DFT results

| formula | symmetry | case | method | remark | ΔH_f [eV/atom] | experimental value |
|---|---|---|---|---|---|---|
| beta-PbF₂ | - | initial space group Aea2 | PET-MAD-S 1.6 (machine-learned potential) | - | -2.60 | formation enthalpy -161.6 kcal/mol (β, 298 K) |
| ZnSnO2 | P4mm | - | r²SCAN+D3(BJ) | - | -1.28 | - |
| iron nickel silicide (FeNi₃Si₈) | Cmmm, No. 65 | - | PET-OMat-S (machine-learned potential) | - | -0.38 | - |
| ordered Pd₂Si₀.₂₅Ge₀.₇₅ | P6̄m2, No. 187 | - | LAK | doubtful: it includes the strain energy of another functional's geometry | -0.31 | - |
| SnGe₂O₆ | C222, No. 21 | - | r2SCAN meta-GGA | doubtful: it includes the strain energy of another functional's geometry | -1.58 | - |
| Ge₂Au₂Te₅ | P3̄m1, No. 164 | - | r²SCAN+rVV10 | - | -0.02 | - |
| Au-Pd-In-Sn compound Au₄PdIn₂Sn | Pmm2, No. 25 | - | DFT (PBEsol) | - | -0.15 | - |
| cobalt vanadium zirconium silicide (Co₄VZrSi₄) | C2/m, No. 12 | - | DFT (PBEsol) | - | -0.63 | - |
| CoFe | P21/m | - | MACE-MPA-0 (machine-learned potential) | - | -0.01 | - |
| tin zirconium selenide (SnZrSe₄) | - | 2D sheet | MACE-MPA-0 (machine-learned potential) | - | -0.81 | - |
| ordered In₀.₄Ga₀.₆P | R3m, No. 160 | - | DFT (PBE) | doubtful: it includes the strain energy of another functional's geometry | -0.34 | - |
| Pb3Zr2Se7 | I4/mmm | - | PET-OMat-S (machine-learned potential) | - | -0.70 | - |
| HfSSe | P3̄m1, No. 164 | - | PBE+D3(BJ) | - | -1.51 | - |
| nickel ruthenium silicide (NiRu₃Si₈) | Pm3̄m, No. 221 | - | vdW-DF-C09 | - | -0.29 | - |
| příbramite (CuSbSe₂) | - | - | PET-OMAD-S+D3(BJ) (machine-learned potential) | - | -0.15 | formation enthalpy -98.5 kJ/mol (298 K, EMF) |
| calcium fluoride (CaF₂) | P4₂/mnm, No. 136 | - | SevenNet-l3i5+D3(BJ) (machine-learned potential) | - | -3.98 | CaF2 (Fm-3m): formation enthalpy -1220 kJ/mol, or -4.215 eV/atom (298 K) |